Calculated properties

When Mo(CO)6 adsorbed on Si0.5Ge0.5(100):OH,H with OH on Si and H on Ge in each dimer, alternating sides along the row (1.22 nm² supercell) is calculated with transition-state theory on rev-vdW-DF2//r²SCAN+rVV10 (remark: not checked against measurements; one random arrangement of the alloy), the decadic logarithm of the molecular desorption rate constant in s⁻¹ at 150 °C is 12.4.
We ran r²SCAN+rVV10 on MoO2Cl2 adsorbed on a full inhibitor layer of (dimethylamino)trimethylsilane (bound by SiMe3(NMe2) + H* → SiC3H9* + C2H7N; 2.8 per nm²) on hydroxylated (0001) surface of wurtzite ZnO with 5.6 bridging OH groups per nm² (1.44 nm² supercell) (remark: not checked against measurements; the polar slab has an unscreened field) and found that its adsorption energy of the intact molecule, negative when bound is -0.28 eV.
We ran rev-vdW-DF2//r²SCAN+rVV10 on the reaction Mo(CO)6 → Mo(CO)5* + CO at a full inhibitor layer of (dimethylamino)dimethyl(octyl)silane (bound by SiMe2(nOct)(NMe2) + H* → SiC10H23* + C2H7N; 2.8 per nm²), less one molecule per cell, on amorphous SiO2 with 4.1×10¹⁴ OH/cm² (1.45 nm² supercell) (remark: not checked against measurements; one patch of a glass that a learned potential made; the reference layer relaxed to a lower form; the slab has a lower form) and found that its transition-state energy relative to the separated reactants is 1.13 eV, its ΔE‡ (from the adsorbed state) is 1.60 eV, its change in transition-state energy on inhibition, inhibited minus uninhibited, most favourable site on each surface is 0.61 eV, its reaction energy to the adsorbed products, relative to the separated reactants is 0.55 eV and its reaction energy to the fully separated products, referenced to the separated reactants is 0.67 eV.
We ran transition-state theory on HSE06-D3(BJ)//r²SCAN+rVV10 on H2 adsorbed on Cu2O(100) with 5.6 bridging OH per nm² (a model of copper's native oxide), carrying the product of CoCp(CO)2 → C7H4CoO2* + H* (by C-H scission) (1.43 nm² supercell, gas pressure 10 Pa) (remark: not checked against measurements; the precursor's own reaction is doubtful) and found that its log10 of the equilibrium fractional coverage by the intact molecule at 250 °C, ignoring reactions is -7.6.
We ran r²SCAN+rVV10 on the reaction ZrCl4 → ZrCl3* + Cl* at a full inhibitor layer of aniline (bound by aniline → C6H6N* + ½ H2; 2.7 per nm²) on clean (110) surface of tungsten (1.48 nm² supercell) (remark: not checked against measurements) and found that its reaction energy to the adsorbed products, relative to the separated reactants is -1.37 eV.
We ran r²SCAN+rVV10 on the reaction Ru(tmm)(CO)3 → C7H5O3Ru* + H* (by C-H scission; Ru(tmm)(CO)3 = tricarbonyl(trimethylenemethane)ruthenium) at a full inhibitor layer of 1,2-ethanedithiol (bound by ethanedithiol → C2H5S2* + ½ H2; 3.2 per nm²) on clean (0001) surface of ruthenium (1.57 nm² supercell) and found that its transition-state C–H distance (reacting atoms) is 1.62 Å, its transition-state H–Ru distance (reacting atoms) is 1.93 Å and its transition-state C–Ru distance (reacting atoms) is 2.03 Å.
We ran transition-state theory on r²SCAN+rVV10 on the reaction RuCp2 → Ru(C5H5)* + C5H5* (RuCp2 = bis(cyclopentadienyl)ruthenium) on unpassivated a-Al2O3 slab without adsorbates (1.11 nm² supercell, gas pressure 10 Pa) (remark: this method missed its lab check on sticking probabilities; a lower path may exist; one patch of a glass that a learned potential made) and found that its log10 of the reverse rate constant in s⁻¹ at 250 °C is 3.0.
When the reaction [C4H9S]* + Hf(NMe2)4 → NMe2* + [C4H9S]Hf(NMe2)3 (Hf(NMe2)4 = tetrakis(dimethylamido)hafnium) at a full inhibitor layer of butanethiol (bound by BuSH + NH2* → C4H9S* + NH3; 3.4 per nm²) on Si(100)-(2×1) surface with one NH2 and one H per dimer and all NH2 groups aligned on one side of the row (1.18 nm² supercell) is calculated with optB88-vdW//r²SCAN+rVV10 (remark: not checked against measurements), the transition-state energy relative to the separated reactants is 1.23 eV, the ΔE‡ (from the adsorbed state) is 2.15 eV, the reaction energy to the adsorbed products, relative to the separated reactants is -1.29 eV and the reaction energy to the fully separated products, referenced to the separated reactants is 0.07 eV.
We ran transition-state theory on r²SCAN+rVV10 on the reaction C2H5S* + H2 → EtSH + H* at a full inhibitor layer of ethanethiol (bound by EtSH → C2H5S* + ½ H2; 5.0 per nm²) on bare TiN(100) surface (1.78 nm² supercell, gas pressure 10 Pa) (remark: this method missed its lab check on layers' densities and losses; from a constrained structure, not a true saddle; with estimated vibrations) and found that its Arrhenius activation energy of the reaction from the adsorbed state at 250 °C is 0.85 eV, its log10 of the forward prefactor in s⁻¹ at 250 °C, with the adsorbed state as the initial state is 14.0, its log10 of the surface reaction rate constant relative to the adsorbed state, k in s⁻¹, T = 250 °C is 5.8 and its lg of the reactive collision probability at the surface at 250 °C is -13.3.
When the reaction N-H* + MoO2Cl2 → N-MoO2Cl* + HCl at a full inhibitor layer of aniline (bound by aniline + NH2* → C6H6N* + NH3; 3.8 per nm²), less one molecule per cell, on monoclinic HfO2(001) (aminated, bridging NH2: 3.8 nm⁻², bridging OH: 3.8 nm⁻²) (1.06 nm² supercell, gas pressure 10 Pa) is calculated with transition-state theory on optB88-vdW//r²SCAN+rVV10 (remark: not checked against measurements; the slab has a lower form; with estimated vibrations), the Ea,des of the gaseous product at 400 °C (Arrhenius) is 0.55 eV and the log10 of the first-order rate constant for desorption of the gaseous product in s⁻¹ at 400 °C is 11.4.
We ran transition-state theory on r²SCAN+rVV10 on MoCl5 adsorbed on a full inhibitor layer of (dimethylamino)trimethylsilane (bound by SiMe3(NMe2) → SiC5H14N* + H*; 2.7 per nm²), less one molecule per cell, on bare CoSi2(111) slab with a Si-Co-Si top trilayer (1.10 nm² supercell) (remark: not checked against measurements; the adsorbed precursor is ionized, so this holds only at about one per cell; with estimated vibrations) and found that its Arrhenius activation energy of molecular desorption at 400 °C is 1.23 eV, its log10 of the pre-exponential factor for molecular desorption in s⁻¹ at 400 °C is 16.8, its decadic logarithm of the molecular desorption rate constant in s⁻¹ at 250 °C is 4.9, its decadic logarithm of the molecular desorption rate constant in s⁻¹ at 400 °C is 7.6 and its decadic logarithm of the molecular desorption rate constant in s⁻¹ at 550 °C is 9.3.
When the reaction O-[C4H12NSi]* + MoO2Cl2 → O-MoO2Cl* + [C4H12NSi]Cl at a full inhibitor layer of bis(dimethylamino)dimethylsilane (bound by SiMe2(NMe2)2 + H* → SiC4H12N* + C2H7N; 2.0 per nm²), less one molecule per cell, on amorphous MoO3, OH coverage 4.1 nm⁻² (native MoOx model) (1.46 nm² supercell) is calculated with optB88-vdW//r²SCAN+rVV10 (remark: not checked against measurements; one patch of a glass that a learned potential made), the transition-state energy relative to the separated reactants is 0.66 eV, the ΔE‡ (from the adsorbed state) is 1.50 eV, the reaction energy to the adsorbed products, relative to the separated reactants is -0.24 eV and the reaction energy to the fully separated products, referenced to the separated reactants is 0.75 eV.
We ran rev-vdW-DF2//r²SCAN+rVV10 on the reaction Ru(EtCp)2 → C14H17Ru* + H* (by C-H scission, and then H2O leaves to the gas; Ru(EtCp)2 = bis(ethylcyclopentadienyl)ruthenium) at a full inhibitor layer of 3-hexyne (bound by hexyne + H* → C6H11*; 2.8 per nm²) on OH-terminated wz-CoO(0001), 5.7 bridge-bonded OH per nm², a model for cobalt's native oxide (1.40 nm² supercell) (remark: not checked against measurements; from a constrained structure, not a true saddle; the highest top is that of the by-product's leaving; the true top may be higher; this method nearly closes the oxide's gap) and found that its transition-state energy relative to the separated reactants is 2.15 eV, its ΔE‡ (from the adsorbed state) is 2.72 eV and its energy of an earlier top, at which the bonds change (relative to the separated reactants) is 2.09 eV.
We ran rev-vdW-DF2//r²SCAN+rVV10 on the reaction [C4H9S]* + HfCl4 → Cl* + [C4H9S]HfCl3 at a full inhibitor layer of butanethiol (bound by BuSH → C4H9S* + ½ H2; 5.9 per nm²), less one molecule per cell, on bare Cu(100) (1.01 nm² cell) (remark: not checked against measurements; the reference layer relaxed to a lower form; the top may be a constrained point on the way into the layer) and found that its transition-state energy relative to the separated reactants is 0.55 eV.
We ran r²SCAN+rVV10 on bis(ethylcyclopentadienyl)ruthenium adsorbed on a full inhibitor layer of (3-aminopropyl)triethoxysilane (bound by APTES → SiC9H22NO3* + H*; 1.7 per nm²) on a-Si3N4 slab terminated by NH2 (4.3 nm⁻²) and NH (4.3 nm⁻²) (1.16 nm² supercell) (remark: not checked against measurements; one patch of a glass that a learned potential made; the reference layer relaxed to a lower form; the slab has a lower form) and found that its adsorption energy of the intact molecule, negative when bound is -0.91 eV.
We ran transition-state theory on rev-vdW-DF2//r²SCAN+rVV10 (no better than guessing on published processes) on the initial uptake of tris(acetylacetonato)rhodium with no inhibitor on bare Cu(111) against amorphous Si3N4 having 4.3 NH2 and 4.3 NH sites per nm² (precursor gas at 10 Pa) (remark: this method missed its lab check on sticking probabilities; first steps on ideal surfaces, not a film's selectivity; one patch of a glass that a learned potential made; the slab has a lower form; this approach missed its lab check on selectivity; uptake on Cu(111) may be too high; uptake on Si3N4 may be too low) and found that its base-10 logarithm of the uptake rate on Cu(111) relative to Si3N4 at 150 °C is 5.6, its base-10 logarithm of the uptake rate on Cu(111) relative to Si3N4 at 250 °C is 4.5 and its base-10 logarithm of the uptake rate on Cu(111) relative to Si3N4 at 350 °C is 3.8.